formula & symmetry & functional & remark & result & lab value \\
\hline
SnSeS & C2/m & r²SCAN+rVV10 & - & highest phonon frequency 325 cm-1; highest longitudinal phonon frequency at gamma 324 cm-1; mean phonon frequency 173 cm-1; Debye temperature of the mean phonon frequency 332 K; widest phonon gap 0 cm-1; zero point energy 32.2 meV/atom & - \\
6H-CaAlSi & No. 194 & r²SCAN & - & highest phonon frequency 458 cm-1; mean phonon frequency 221 cm-1; Debye temperature of the mean phonon frequency 424 K; widest phonon gap 12 cm-1; zero point energy 41.1 meV/atom; isochoric specific heat at 298 K 0.703 J/(g K) & - \\
Zr5CSb3 & P63/mcm & r²SCAN & - & highest phonon frequency 608 cm-1; mean phonon frequency 186 cm-1; Debye temperature of the mean phonon frequency 356 K; widest phonon gap 124 cm-1; zero point energy 34.5 meV/atom; isochoric specific heat at 298 K 0.248 J/(g K) & - \\
tetragonal Ba$_2$SnO$_2$Se$_2$ & No. 139 & r²SCAN & - & highest phonon frequency 444 cm-1; highest longitudinal phonon frequency at gamma 402 cm-1; mean phonon frequency 169 cm-1; Debye temperature of the mean phonon frequency 324 K; widest phonon gap 0 cm-1; zero point energy 31.4 meV/atom & - \\
KLiS & P4/nmm & r²SCAN & - & highest phonon frequency 438 cm-1; highest longitudinal phonon frequency at gamma 438 cm-1; mean phonon frequency 211 cm-1; Debye temperature of the mean phonon frequency 404 K; widest phonon gap 33 cm-1; zero point energy 39.2 meV/atom & - \\
orthorhombic CsPbBr$_3$ & - & r²SCAN+rVV10 & - & highest phonon frequency 159 cm-1; mean phonon frequency 67 cm-1; Debye temperature of the mean phonon frequency 129 K; widest phonon gap 14 cm-1; zero point energy 12.5 meV/atom; isochoric specific heat at 298 K 0.213 J/(g K) & - \\
rhombohedral BiFe$_2$ScO$_6$ & No. 146 & r²SCAN+U & - & highest phonon frequency 653 cm-1; highest longitudinal phonon frequency at gamma 653 cm-1; mean phonon frequency 323 cm-1; Debye temperature of the mean phonon frequency 619 K; widest phonon gap 19 cm-1; zero point energy 60.0 meV/atom & - \\
triclinic PrB$_2$O$_4$Cl & No. 2 & r²SCAN & - & highest phonon frequency 1575 cm-1; highest longitudinal phonon frequency at gamma 1567 cm-1; mean phonon frequency 533 cm-1; Debye temperature of the mean phonon frequency 1022 K; widest phonon gap 103 cm-1; zero point energy 99.0 meV/atom & - \\
orthorhombic GdYScSbO$_7$ & No. 74 & r²SCAN & - & highest phonon frequency 814 cm-1; mean phonon frequency 350 cm-1; Debye temperature of the mean phonon frequency 672 K; widest phonon gap 10 cm-1; zero point energy 65.1 meV/atom; isochoric specific heat at 298 K 0.404 J/(g K) & - \\
rhombohedral MgSeO$_3$·6H$_2$O & No. 146 & r²SCAN+rVV10 & - & highest phonon frequency 3497 cm-1; highest longitudinal phonon frequency at gamma 3497 cm-1; mean phonon frequency 1058 cm-1; Debye temperature of the mean phonon frequency 2030 K; widest phonon gap 1248 cm-1; zero point energy 196.8 meV/atom & - \\
YGe3 & Cmcm & r²SCAN & - & highest phonon frequency 253 cm-1; mean phonon frequency 143 cm-1; Debye temperature of the mean phonon frequency 274 K; widest phonon gap 0 cm-1; zero point energy 26.6 meV/atom; isochoric specific heat at 298 K 0.311 J/(g K) & - \\
10H-SiC & No. 156 & r²SCAN & - & highest phonon frequency 978 cm-1; highest longitudinal phonon frequency at gamma 978 cm-1; mean phonon frequency 602 cm-1; Debye temperature of the mean phonon frequency 1156 K; widest phonon gap 111 cm-1; zero point energy 112.0 meV/atom & SiC (3C, F-43m): zone-centre LO phonon = 972 cm⁻¹ (bulk value); SiC (phase not stated): Debye temperature = 1200 K (298 K) \\
tetragonal Ag$_3$InGa$_2$Se$_6$ & No. 82 & r²SCAN+rVV10 & - & highest phonon frequency 260 cm-1; highest longitudinal phonon frequency at gamma 260 cm-1; mean phonon frequency 134 cm-1; Debye temperature of the mean phonon frequency 258 K; widest phonon gap 9 cm-1; zero point energy 25.0 meV/atom & - \\
rhombohedral Ba$_2$MnB$_6$O$_{12}$ & No. 148 & r²SCAN+U & - & highest phonon frequency 1540 cm-1; mean phonon frequency 573 cm-1; Debye temperature of the mean phonon frequency 1099 K; widest phonon gap 180 cm-1; zero point energy 106.6 meV/atom; isochoric specific heat at 298 K 0.537 J/(g K) & - \\
monoclinic LaCuTe$_2$ & No. 10 & r²SCAN+rVV10 & - & highest phonon frequency 175 cm-1; highest longitudinal phonon frequency at gamma 170 cm-1; mean phonon frequency 106 cm-1; Debye temperature of the mean phonon frequency 203 K; widest phonon gap 0 cm-1; zero point energy 19.7 meV/atom & - \\
rhombohedral BiZn$_2$SbO$_6$ & No. 146 & r²SCAN & - & highest phonon frequency 683 cm-1; highest longitudinal phonon frequency at gamma 683 cm-1; mean phonon frequency 318 cm-1; Debye temperature of the mean phonon frequency 609 K; widest phonon gap 26 cm-1; zero point energy 59.0 meV/atom & - \\
PtSnSe4 & C2/m & r²SCAN+rVV10 & - & highest phonon frequency 235 cm-1; highest longitudinal phonon frequency at gamma 235 cm-1; mean phonon frequency 155 cm-1; Debye temperature of the mean phonon frequency 297 K; widest phonon gap 0 cm-1; zero point energy 28.8 meV/atom & - \\
monoclinic Sr$_5$As$_2$P$_6$ & No. 12 & r²SCAN+rVV10 & - & highest phonon frequency 461 cm-1; highest longitudinal phonon frequency at gamma 461 cm-1; mean phonon frequency 190 cm-1; Debye temperature of the mean phonon frequency 365 K; widest phonon gap 51 cm-1; zero point energy 35.4 meV/atom & - \\
tetragonal CoMnS$_2$ & No. 115 & r²SCAN+rVV10 & has imaginary modes; may be too low, without LO-TO splitting & highest phonon frequency 331 cm-1 & - \\
orthorhombic Ba$_2$YAlS$_5$ & No. 36 & r²SCAN+rVV10 & - & highest phonon frequency 507 cm-1; highest longitudinal phonon frequency at gamma 507 cm-1; mean phonon frequency 196 cm-1; Debye temperature of the mean phonon frequency 376 K; widest phonon gap 49 cm-1; zero point energy 36.4 meV/atom & - \\
tetragonal YPt$_5$Al$_2$ & No. 139 & r²SCAN & - & highest phonon frequency 390 cm-1; mean phonon frequency 163 cm-1; Debye temperature of the mean phonon frequency 313 K; widest phonon gap 62 cm-1; zero point energy 30.3 meV/atom; isochoric specific heat at 298 K 0.167 J/(g K) & - \\
CuInTe2 & Pmn21 & r²SCAN+rVV10 & may be too low, without LO-TO splitting & highest phonon frequency 194 cm-1 & - \\
orthorhombic K$_2$CuTaSe$_4$ & No. 70 & r²SCAN+rVV10 & - & highest phonon frequency 299 cm-1; highest longitudinal phonon frequency at gamma 298 cm-1; mean phonon frequency 129 cm-1; Debye temperature of the mean phonon frequency 248 K; widest phonon gap 79 cm-1; zero point energy 24.0 meV/atom & - \\
rhombohedral RbAsF$_6$ & No. 148 & r²SCAN & - & highest phonon frequency 729 cm-1; highest longitudinal phonon frequency at gamma 729 cm-1; mean phonon frequency 311 cm-1; Debye temperature of the mean phonon frequency 597 K; widest phonon gap 142 cm-1; zero point energy 57.8 meV/atom & - \\
monoclinic Y(SeO$_3$)F & No. 14 & r²SCAN & - & highest phonon frequency 872 cm-1; highest longitudinal phonon frequency at gamma 872 cm-1; mean phonon frequency 336 cm-1; Debye temperature of the mean phonon frequency 645 K; widest phonon gap 107 cm-1; zero point energy 62.5 meV/atom & - \\
LiB2N2H11 & P21/c & r²SCAN+rVV10 & - & highest phonon frequency 3511 cm-1; mean phonon frequency 1226 cm-1; Debye temperature of the mean phonon frequency 2353 K; widest phonon gap 894 cm-1; zero point energy 228.1 meV/atom; isochoric specific heat at 298 K 2.18 J/(g K) & - \\
orthorhombic Ba$_2$ZnSnS$_5$ & No. 36 & r²SCAN+rVV10 & - & highest phonon frequency 352 cm-1; highest longitudinal phonon frequency at gamma 352 cm-1; mean phonon frequency 173 cm-1; Debye temperature of the mean phonon frequency 332 K; widest phonon gap 0 cm-1; zero point energy 32.2 meV/atom & - \\
orthorhombic K$_2$CrOF$_5$ & No. 63 & r²SCAN+U & - & highest phonon frequency 1019 cm-1; highest longitudinal phonon frequency at gamma 1019 cm-1; mean phonon frequency 274 cm-1; Debye temperature of the mean phonon frequency 525 K; widest phonon gap 349 cm-1; zero point energy 50.9 meV/atom & - \\
rhombohedral PbNiF$_6$ & No. 148 & r²SCAN+U & - & highest phonon frequency 565 cm-1; highest longitudinal phonon frequency at gamma 565 cm-1; mean phonon frequency 264 cm-1; Debye temperature of the mean phonon frequency 506 K; widest phonon gap 61 cm-1; zero point energy 49.0 meV/atom & - \\
Ag2SiF6 & C2/m & r²SCAN & - & highest phonon frequency 793 cm-1; highest longitudinal phonon frequency at gamma 793 cm-1; mean phonon frequency 305 cm-1; Debye temperature of the mean phonon frequency 584 K; widest phonon gap 146 cm-1; zero point energy 56.6 meV/atom & - \\
Tl5Se2I & I4/mcm & r²SCAN+rVV10 & - & highest phonon frequency 136 cm-1; highest longitudinal phonon frequency at gamma 131 cm-1; mean phonon frequency 59 cm-1; Debye temperature of the mean phonon frequency 114 K; widest phonon gap 0 cm-1; zero point energy 11.0 meV/atom & - \\
trigonal Ag$_3$O & No. 162 & r²SCAN & may be too low, without LO-TO splitting & highest phonon frequency 392 cm-1 & - \\